V5S8 (C2/m): calculated and measured properties

Density: calculated: r2SCAN+rVV10 3.82 g/cm³; GGA-PBEsol 4.21 g/cm³; r2SCAN meta-GGA 3.76 g/cm³ | lab: 3.9 g/cm³ (single crystal, F2/m setting, measured density)